Simulation summary

r2SCAN+rVV10 gives Ra3MnThS6 (R-3c) a cell volume per atom of 28 A^3/atom.